| formula | symmetry | system | theory | remark | result |
|---|---|---|---|---|---|
| amorphous multicomponent oxide with In, Ga and Zn cations in a mole ratio of 5:1:3 | - | O atom (bonded to 2 Ga and 1 Zn; 3.70 Å from the defect) at interstitial H (charge -1; as a hydroxyl; nearest metals Zn at 2.6 Å, In at 2.6 Å, Ga at 2.6 Å, Zn at 2.6 Å and Ga at 2.7 Å) | HSE06 on r2SCAN geometries | such values missed their lab check; a learned potential made the glass; it may ionize in a larger cell; metals trap two of the electrons, and in HSE06 such forms are almost never as stable as charge +1; includes a lasting rearrangement of the glass | ¹⁷O quadrupolar coupling constant C_Q 3.42 MHz |
| w-ZnO(0001) parallel-plate capacitor (WSi2(110) plates, shorted, V = 0) | - | 8 cation planes thick, tetragonal WSi2 strained into registry with the film, abrupt monodomain | RPBE on r2SCAN+rVV10 geometries | the same calculation in r2SCAN+rVV10 missed its lab check; the electrode is strained by up to 5.8%; carriers spilled into the film in r2SCAN+rVV10, so barriers and fields reflect a pinned band edge, not the interface; includes any change in the interface's bonding | electron barrier change ΔΦ_n upon polarization switching (away from the electrode minus toward it) -1.02 eV |
| Si(110), with one H on each top Si atom | - | etch step I2(g) → I (on the site's neighbour I) + I (on the site's neighbour Si), with the surface's Si-Si (the named bond) parted (the first reaction of I2 near the Si-Si chain bond of (*Si)(*SiH)SiI2; once the site has reacted with 1 HI), 1.25 nm² cell | HSE06-D3(BJ)//r2SCAN+rVV10 | not checked against measurements | reactant adsorption energy (negative if bound) -0.72 eV; E_rxn (product minus isolated reactants) -0.13 eV |
| SiMe3Cl adsorbed on GaAs(110), with one OH on each top Ga and one H on each top As | - | molecularly adsorbed at 0.74 per nm² | rev-vdW-DF2//r2SCAN+rVV10 | not checked against measurements; the surface is metastable, as it has a lower form; at best metastable, as a reacted form is lower in r2SCAN+rVV10 | E_ads (negative for stable adsorption) -0.45 eV |
| 4H-SiC | P63mc | As on Si's site next to interstitial N, in its lowest form at each charge | DD-r2SCAN | the pair may not be bound; not checked against measurements | lowest principal value of the elastic dipole tensor for q = +2, E_F = E_VBM (positive = expansive) 9.1 eV; P_2 (principal elastic dipole components ordered P_1 ≤ P_2 ≤ P_3, positive = expansive), q = +2, E_F = E_VBM 14.2 eV; largest elastic dipole eigenvalue at charge +2, Fermi energy at the valence-band maximum (positive if the lattice expands) 32.7 eV |
| monoclinic P21/c HfO2 co-doped with Y (3.12%) and V (3.12%) on the cation sublattice | - | zero external stress, random alloy modelled by one Hf30YVO64 SQS | DFT (LDA) | not checked against measurements | energy difference from the polar Pca2_1 phase, E − E(Pca2_1) -45.9 meV per formula unit |
| monoclinic Ga2O3 | - | point defect Li_Ga, charge +1, spin 3/2, on the Ga site with 4 O at a mean 1.84 Å, about Cs symmetry, nucleus: Ga with 6 O at 1.93 to 2.06 Å, 2.03 Å from the atom with the most spin, mean of 2 alike | r2SCAN on HSE06 geometries | the ground state is unsure; the isotropic part lacks core polarization; in a test radical the isotropic part was over 25% off the all-electron value | isotropic hyperfine parameter a(⁶⁹Ga) -22.5 MHz; axial hyperfine coupling constant b of ⁶⁹Ga (with A∥ = a + 2b) -0.32 MHz |
| gaseous AlH(SH) | - | name: hydrido(sulfanyl)aluminium | G0W0@ωB97X-D3(BJ)//ωB97X-D3(BJ) | not checked against measurements | IE of occupied level 1, numbered from the top with degenerate levels merged 8.2 eV; IE of occupied level 2, numbered from the top with degenerate levels merged 10.2 eV; IE of occupied level 3, numbered from the top with degenerate levels merged 11.1 eV; IE of occupied level 4, numbered from the top with degenerate levels merged 11.6 eV; IE of occupied level 5, numbered from the top with degenerate levels merged 12.9 eV; IE of occupied level 6, numbered from the top with degenerate levels merged 13.4 eV |
| β-Si3N4(0001) with 6.0 NH2/nm² and 6.0 NH/nm² | - | band of the C-C stretch of CH3 bonded to C (mixed with the rock of CH3 bonded to C; bend of CH bonded to two C and Ru; one mode per cell) at the reacting site after the step N-H* + Ru(EtCp)(dmpd) → N-Ru(EtCp)* + Hdmpd (dmpd = 2,4-dimethylpentadienyl), A_cell = 1.5 nm² | DFT-PBEsol | the product may have lower forms | average length of the stretching bonds 1.520 angstrom |
| short-circuited RuAl(110)/Hf0.5Zr0.5O2(001)/RuAl(110) capacitor with a ferroelectric Pca2_1 film | - | 8 cation planes thick, ordered alloy, CsCl-type RuAl strained to fit the film, abrupt single-domain model, polarization counted from cubic fluorite, with 1/2 F added for each outermost cation at its top interface, polarized away from the top interface, planes counted from the interface that the polarization points away from | r2SCAN+rVV10 | not checked against measurements | average Bader charge of the cations in cation plane 1 2.62 e; average Bader charge of the cations in cation plane 2 2.67 e; average Bader charge of the cations in cation plane 3 2.67 e; average Bader charge of the cations in cation plane 4 2.67 e; average Bader charge of the cations in cation plane 5 2.67 e; average Bader charge of the cations in cation plane 6 2.67 e |
| the reaction Rh(hfac)(CO)2* → Rh(hfac)(CO)* + CO* on Rh(111) precovered with 11.4 Al per nm² | - | 1.57 nm² cell, hfac: hexafluoroacetylacetonate | RPBE//rev-vdW-DF2 | the surface itself rearranges; it may split as it lands; the layer has a lower arrangement that the search missed; the search may have missed a lower arrangement of the layer | intrinsic activation energy of the surface step, from the adsorbed reactant 0.57 eV |
| AlN(10-10) slab with a single H adsorbed on every top-layer N and a single OH on every top-layer Al | - | band of the antisymmetric Al-N stretch of NH bonded to three Al (one mode per cell) at the reacting site before the step O-H* + HfCl4 → O-HfCl3* + HCl, A_cell = 0.9 nm² | DFT-PBEsol | not checked against measurements; less sure, as it couples to atoms that were held | IR intensity per cell with the field normal to the surface 1.2 km/mol |
| O-enriched TiN(001)/monoclinic HfO2(010)/TiN(001) heterostructure (O excess of 7.5 nm⁻²) | - | added O atom (bonded to 4 Ti at 2.01 to 2.31 Å; 0.3 Å into the electrode from the electrode's outer plane) at O on N's site (0.3 Å into the electrode from the electrode's outer plane) in a stack | r2SCAN ΔSCF | atoms' shifts narrowly missed their lab check; one small model of the interface | Fermi-level-referenced O 1s binding energy (calibrated with one measured line) 530.19 eV |
| monoclinic P21/c phase of ZrO2 with 3.12 cat.% Mg, a compensating O-vacancy site fraction of 1.56% and an uncompensated one of 3.12% | - | zero external stress, random alloy modelled by one Zr31MgO61 SQS | DFT-PBEsol | not checked against measurements | tr(ε^S)/3 (static, relative) 20.8; mean high-frequency relative permittivity 6.03; smallest eigenvalue of the static ε_r tensor at zero strain change 17.4; intermediate principal static κ at fixed strain 21.8; ε_max^S (static, largest principal value) 23.1 |
| splitting of adsorbed Si2Cl6 into adsorbed SiCl2SiCl3 and one chlorine adatom on Si-terminated Mo3Si(110) with silicon predeposited at an areal density of 8.9 atoms/nm² | - | lateral cell area: 1.35 nm² | harmonic transition-state theory on RPBE//rev-vdW-DF2 | the saddle is mainly another motion than the bond's breaking; may be too fast, as any rise to the separated fragments isn't counted; the reactant is unbound in this method, so this means little | log10 of the forward rate constant in s⁻¹ at 200 °C 3.7; log10 of the forward rate constant in s⁻¹ at 300 °C 5.2; log10 of the forward rate constant in s⁻¹ at 400 °C 6.2 |
| the first intermediate in the aqueous cleavage of the Ge-O bond of GeF3-OSiH3 (a cluster model of SiGe's oxide) by acid hydrolysis with H3O⁺ | - | 3 further explicit waters, etchant at 1 mol/L, associative path; at this point: adduct | ωB97M-V/SMD//B3LYP-D4 | - | Ge-O WBO (bond to leaving group) 0.70; IAO net charge q(Ge) of the central atom 1.91 e; IAO partial charge of the leaving oxygen atom -0.94 e |
| Ru(acac) adsorbed on Al-terminated RuAl(100) precovered with 13.6 O per nm² | - | 1.61 nm² cell, acac: acetylacetonate | r2SCAN+rVV10//rev-vdW-DF2 | the same calculation in rev-vdW-DF2 missed its lab check on clean surfaces; the surface itself rearranges; the layer rearranges into a lower form than its reference; an adsorbed atom has sunk below the surface; the layer has a lower arrangement that the search missed; the search may have missed a lower arrangement of the layer; may include a further rebuilding of the surface | E_f (vs. Ru(s), CH4(g), H2O(g), H2(g)) 4.16 eV |
| thermal atomic layer deposition of Pt on Pt(111) from Pt(CH2CHCH2)2 and O3, with Pt(CH2CHCH2)2 dosed first | - | doses: 10 Pa for 2 s then 100 Pa for 10 s, with 5 s purges | a mean-field microkinetic model on optB88-vdW//rev-vdW-DF2 (worse than guessing on published processes) | this model missed its lab check; the precursor already loosens a ligand as it lands; the model has no sink for the precursor's carbon, so any that stays limits growth; saturation is unsure, as dense layers rebuild the surface; self-limited growth; growth that counts as self-limited may still rise with the dose | net per-cycle Pt growth at 300 °C 20 atoms/nm² |
| the reaction MoCl4* + SiH3* → MoCl3* + SiH3Cl* on Si-terminated Mo5Si3(110) | - | - | harmonic transition-state theory on optB88-vdW//rev-vdW-DF2 | the same calculation in rev-vdW-DF2 missed its lab check on barriers; the barrier may be far too high, as the path may not begin at the reactant's lowest pose; the path may not begin at the reactant's pose | log10 of the backward rate constant in site⁻¹ s⁻¹ at 300 °C and unit coverages -2.9 |
| HfZrO4 | P21 | Re on Zr's site, an ordered alloy | DFT-HSE06 | spin-orbit coupling matters here, and is left out; less sure for a partly filled d or f shell; the host's gap may be too narrow | (3+/2+) charge transition level above the VBM 1.61 eV; (3+/2+) charge transition level below the CBM 4.13 eV; (2+/+) charge transition level above the VBM 1.90 eV; (2+/+) charge transition level below the CBM 3.84 eV; (+/0) charge transition level above the VBM 3.04 eV; (+/0) charge transition level below the CBM 2.70 eV |
| gaseous MoF5(hmds) | - | name: (bis(trimethylsilyl)amido)pentafluoromolybdenum | G0W0@ωB97X-D3(BJ)//ωB97X-D3(BJ) | not checked against measurements | IE of occupied level 7, numbered from the top with degenerate levels merged 13.2 eV; IE of occupied level 8, numbered from the top with degenerate levels merged 13.4 eV; IE of occupied level 9, numbered from the top with degenerate levels merged 13.6 eV; IE of occupied level 10, numbered from the top with degenerate levels merged 13.8 eV; IE of occupied level 11, numbered from the top with degenerate levels merged 13.8 eV; IE of occupied level 12, numbered from the top with degenerate levels merged 14.1 eV |
| monoclinic ZrO2 | P21/c, No. 14 | point defect Y_Zr, charge 0, spin 1/2, about C1 symmetry, nucleus: Zr with 7 O at 2.05 to 2.25 Å, 2.17 Å from the atom with the most spin | DFT-HSE06 | a lower, rearranged state exists; the isotropic part is numerically unsure by about 3 MHz; the isotropic part lacks core polarization | ⁹¹Zr Fermi contact term A_iso 10.9 MHz |
| a regular Si-Si bond near the interface of SiO2 on Si0.5Ge0.5(001) strained to Si | - | 1.6 Å into the Si0.5Ge0.5 from interface 1, total charge 0, reaction: Si-Si + NH3 → Si-NH2 + H-Si | HISS + transition-state theory with a kT/h prefactor | one path at one site in one model; the bonds that change differ from those named; an end point may not be fully relaxed; not checked against measurements | log10 of the reverse-reaction rate per second with zero-point vibrational energy correction, 125 °C -10.5; log10 of the reverse-reaction rate per second with zero-point vibrational energy correction, 400 °C -0.7 |
| amorphous In-Ga-Zn oxide (In:Ga:Zn = 2:1:3) | - | O atom (bonded to 2 In and 1 Ga; 3.93 Å from the defect) at interstitial H (charge -1; as a hydroxyl; nearest metals Zn at 2.3 Å, In at 2.5 Å, Zn at 2.6 Å, In at 2.8 Å and In at 2.8 Å) | DFT-r2SCAN | such values missed their lab check; a learned potential made the glass; it may ionize in a larger cell; metals trap two of the electrons, and in HSE06 such forms are almost never as stable as charge +1 | ¹⁷O quadrupolar coupling constant C_Q 4.04 MHz; quadrupole asymmetry parameter η 0.78 |